At the r2SCAN level, an O atom (bonded to 1 In and 3 Ga; 2.90 Å from the defect) at an O vacancy with one H 2.9 Å away (charge -1; as H on metal; the missing O was bonded to 1 In and 2 Ga; the metals nearest to the vacant site are Ga at 1.4 Å, Ga at 1.6 Å, In at 2.2 Å, Ga at 2.8 Å and Ga at 3.5 Å) in amorphous In-Ga-Zn oxide (In:Ga:Zn = 2:3:1) (remark: not checked against measurements; a learned potential made the glass; metals trap two of the electrons, and in HSE06 such forms are almost never as stable as charge +1; without the cell's charged background, about 0.2 eV higher per unit of positive charge; with the core hole its sign may differ) shows an initial-state contribution to the O 1s binding energy shift from the average over O atoms in the defect-free film of 0.68 eV and an initial-state O 1s core-level binding energy shift relative to the same atom in the defect-free structure of 0.05 eV.

At the r2SCAN level, an O atom (bonded to 2 In and 2 Ga; 3.36 Å from the defect) at an O vacancy with one H 3.9 Å away (charge -1; as H on metal; the missing O was bonded to 1 In and 2 Ga; the metals nearest to the vacant site are In at 1.4 Å, Ga at 1.7 Å, Zn at 2.2 Å, Ga at 2.8 Å and Zn at 3.6 Å) in a-InGaZnO (In:Ga:Zn = 1:2:1) (remark: not checked against measurements; a learned potential made the glass; metals trap two of the electrons, and in HSE06 such forms are almost never as stable as charge +1; without the cell's charged background, about 0.2 eV higher per unit of positive charge; with the core hole its sign may differ) shows an initial-state contribution to the O 1s binding energy shift from the average over O atoms in the defect-free film of 0.16 eV and an initial-state O 1s core-level binding energy shift relative to the same atom in the defect-free structure of 0.00 eV.

At the r2SCAN level, an O atom (bonded to 2 Ga and 1 Zn; 3.71 Å from the defect) at interstitial H (charge -1; as H on metal; nearest metals Zn at 1.6 Å, In at 1.9 Å, Zn at 2.5 Å, Ga at 3.5 Å and Ga at 3.5 Å) in InGaZnO4 in the amorphous phase (remark: not checked against measurements; a learned potential made the glass; usually not the lowest form at this charge; without the cell's charged background, about 0.2 eV higher per unit of positive charge; with the core hole its sign may differ) shows an initial-state contribution to the O 1s binding energy shift from the average over O atoms in the defect-free film of -0.25 eV and an initial-state O 1s core-level binding energy shift relative to the same atom in the defect-free structure of -0.29 eV.

At the r2SCAN level, an O atom (of a hydroxyl; neighbours Ga at 1.93 Å (which has 5 O), Ga at 2.09 Å (4 O); H at 0.973 Å; 0.97 Å from the defect) at interstitial H (charge -1; as a hydroxyl; nearest metals Ga at 2.4 Å, Ga at 2.5 Å, Ga at 2.6 Å, Ga at 2.8 Å and Zn at 3.0 Å) in a-GaZnO (Ga:Zn = 2:1) (remark: not checked against measurements; a learned potential made the glass; metals trap two of the electrons; includes a lasting rearrangement of the glass; without the cell's charged background, about 0.2 eV higher per unit of positive charge; with the core hole its sign may differ) shows an initial-state contribution to the O 1s binding energy shift from the average over O atoms in the defect-free film of -0.09 eV and an initial-state O 1s core-level binding energy shift relative to the same atom in the defect-free structure of 0.76 eV.

At the r2SCAN level, an O atom (bonded to 2 In and 2 Ga; 3.86 Å from the defect) at interstitial H (charge +1; as a hydroxyl; nearest metals Ga at 2.4 Å, Zn at 2.4 Å, Ga at 2.9 Å, Zn at 3.0 Å and In at 3.3 Å) in a-InGaZnO (In:Ga:Zn = 2:1:2) (remark: not checked against measurements; a learned potential made the glass; without the cell's charged background, about 0.2 eV higher per unit of positive charge; with the core hole its sign may differ) shows an initial-state contribution to the O 1s binding energy shift from the average over O atoms in the defect-free film of 0.71 eV and an initial-state O 1s core-level binding energy shift relative to the same atom in the defect-free structure of -0.08 eV.

According to r2SCAN, an O atom (bonded to 2 In and 2 Zn; 3.20 Å from the defect) at interstitial H (charge -1; as a hydroxyl; nearest metals Zn at 2.4 Å, Zn at 2.4 Å, Zn at 2.5 Å, In at 2.5 Å and In at 3.1 Å) in a-InZnO (In:Zn = 5:1) (remark: not checked against measurements; a learned potential made the glass; metals trap two of the electrons, and in HSE06 such forms are almost never as stable as charge +1; includes a lasting rearrangement of the glass; without the cell's charged background, about 0.2 eV higher per unit of positive charge; with the core hole its sign may differ) has an initial-state contribution to the O 1s binding energy shift from the average over O atoms in the defect-free film of 0.04 eV and an initial-state O 1s core-level binding energy shift relative to the same atom in the defect-free structure of 0.11 eV.

According to r2SCAN, an O atom (bonded to 3 Ga; 2.61 Å from the defect) at an O vacancy holding one H (charge -1; as H on metal; the missing O was bonded to 3 Ga; nearest metals Ga at 1.9 Å, Ga at 2.0 Å, Ga at 2.5 Å, Ga at 2.9 Å and Zn at 3.0 Å) in a-GaZnO (Ga:Zn = 5:1) (remark: not checked against measurements; a learned potential made the glass; metals trap two of the electrons; includes a lasting rearrangement of the glass; without the cell's charged background, about 0.2 eV higher per unit of positive charge; with the core hole its sign may differ) has an initial-state contribution to the O 1s binding energy shift from the average over O atoms in the defect-free film of -0.85 eV and an initial-state O 1s core-level binding energy shift relative to the same atom in the defect-free structure of -0.35 eV.

At the r2SCAN level, an O atom (bonded to 4 Zn; 3.18 Å from the defect) at interstitial H (charge -1; as a hydroxyl; nearest metals Ga at 2.4 Å, Zn at 2.4 Å, Zn at 2.5 Å, Zn at 2.6 Å and Zn at 2.7 Å) in a-GaZnO (Ga:Zn = 1:2) (remark: not checked against measurements; a learned potential made the glass; metals trap two of the electrons, and in HSE06 such forms are almost never as stable as charge +1; without the cell's charged background, about 0.2 eV higher per unit of positive charge; with the core hole its sign may differ) shows an initial-state contribution to the O 1s binding energy shift from the average over O atoms in the defect-free film of -0.33 eV and an initial-state O 1s core-level binding energy shift relative to the same atom in the defect-free structure of -0.19 eV.